Simulation summary

Sr2GdMoO6 (space group P21/c, monoclinic) by r²SCAN+U -> formation energy of a surface O vacancy 3.72 eV
LiMg6InO8 (space group P4/mmm, tetragonal) by r²SCAN -> magnetic moment per atom 0.00 Bohr magnetons per atom
Ta5Co (space group C2/m, monoclinic) by r²SCAN -> elongation of the Wulff shape 1, flatness of the crystal's equilibrium form 1.024, mean specific surface energy of the Wulff polyhedron 2.71 J m-2, E_f of a 5 nm nanoparticle 0.326 eV atom⁻¹, sphericity of the equilibrium crystal shape 0.95
Ruddlesden-Popper Sr3Fe2O6(001) slab by the study of adsorption in HSE06+D4 (starting from r²SCAN's structures) -> ΔE_ads(OH) at the HSE06-D4 level 1.57 eV
Nd2Co2Ga (space group Immm, orthorhombic) by r²SCAN (remark: 4f moments left out) -> magnetic moment per atom 0.48 Bohr magnetons per atom
Na6U2Mo4O21 (space group P-1, triclinic) by r²SCAN -> density 4.75 g cm⁻³, formation energy ΔE_cp relative to the most competing phases -7 meV/atom, E_coh 5.50 eV atom⁻¹
Ba2GaTe4 (space group P21/c, monoclinic) by r²SCAN+rVV10 -> formation enthalpy -1.36 eV atom⁻¹
NdGaSb2 (space group I-42d), (114) surface by r²SCAN -> surface energy per unit area 0.68 J m-2
La3HgN (space group Pm-3m), (100) surface by r²SCAN -> surface energy per unit area 0.76 J m-2
Ca4Al2Si2O11 (space group C2, monoclinic) by GW (G0W0@r²SCAN) -> calculated band gap 7.81 eV
LuBiO4 (space group P2/c, monoclinic), vanadium-for-Bi substitution by the study of a defect in HSE06 (on r²SCAN's structures) -> donor level below the CBM (HSE06) 0.78 eV, HSE06 energy separation between the deepest defect level and the nearest band edge 0.78 eV
Cu3Au2 (space group P4/m, tetragonal) by r²SCAN -> density 13.91 g cm⁻³, formation energy ΔE_cp relative to the most competing phases 8 meV/atom, E_coh 3.73 eV atom⁻¹, D(E_F) 0.27 per eV per atom